Simulation summary

MVS run on CsInBiH in P3m1, (11-20) facet, d_slab = 9.5 Å finished: ionization potential = 3.9 eV
DFT-r2SCAN run on CaMnP2O7 in P-1, chlorine at the oxygen position (site 7 of 7), 1 out of 28 finished: net spin moment of the cell = 19 μB, largest spin moment on one atom = 4.582 μB
DFT (LDA) run on InAsF6 in R-3, (11-20) facet, d_slab = 15.2 Å (remark: doubtful: it includes the strain energy of another functional's geometry) finished: surface energy = 0.1 J/m²
DFT-PBEsol run on Zr6ZnN in P-1, bismuth at the zirconium position (13-fold site), 1 out of 18 finished: density of states within about 0.4 eV of the Fermi level = 0.818 states/eV per atom